We ran DFT (r2SCAN) on O2 Sr1 Zn1 in #62 and found that its ε∞ (r2SCAN) is 3.88.
When H6 P2 Si3 in #199 is calculated with DFT (r2SCAN), the ε∞ (r2SCAN) is 2.80.
When Ag1 H3 K2 in #64 is calculated with DFT (r2SCAN), the ε∞ (r2SCAN) is 3.59.
When Ba2LuNbO6 in C2/m is calculated with DFT (r2SCAN), the ε∞ (r2SCAN) is 4.54.
When H6 Ni1 Rb2 in #225 is calculated with DFT (r2SCAN), the ε∞ (r2SCAN) is 2.64.
We ran DFT (r2SCAN) on Ba1 N6 in #97 and found that its ε∞ (r2SCAN) is 2.81.
When Ac4 K3 Se8 Tl1 in #12 is calculated with DFT (r2SCAN), the ε∞ (r2SCAN) is 5.05.
We ran DFT (r2SCAN) on In1 Mg2 Na1 Te4 in #121 and found that its ε∞ (r2SCAN) is 5.36.
When ordered TlAgTe0.5S0.5 in #26 is calculated with DFT (r2SCAN), the ε∞ (r2SCAN) is 13.63.
We ran DFT (r2SCAN) on chalcopyrite CuInS2 in I-42d and found that its ε∞ (r2SCAN) is 9.06. Experiment gives it an electronic permittivity of 6.3 (298 K, from refractive index squared).
When Se2 Sn1 Sr1 in #25 is calculated with DFT (r2SCAN), the ε∞ (r2SCAN) is 13.82.
When S2 Sr1 in #140 is calculated with DFT (r2SCAN), the ε∞ (r2SCAN) is 4.94.